DFT results

wurtzite aluminum nitride, complex formed by a vacant nitrogen site and carbon on the nitrogen site, charge -1, spin 1/2, about Cs symmetry, nucleus: Al with 3 N at 1.90 to 1.95 Å, with the most spin, mean of 2 alike | DD-PBE0 on HSE06 geometries | ²⁷Al C$_{Q}$: 6.03 MHz | net unpaired spin inside the atomic Voronoi polyhedron: 0.166 electrons
alpha-Al2O3 (space group R-3c), C on Al's site next to interstitial O, charge 0, spin 1/2, about C1 symmetry, nucleus: Al with 6 O at 1.82 to 2.05 Å, 1.82 Å from the atom with the most spin | r²SCAN on HSE06 geometries (remark: this charge is never the stable one) | ²⁷Al C$_{Q}$: -3.59 MHz | net unpaired spin inside the atomic Voronoi polyhedron: -0.003 electrons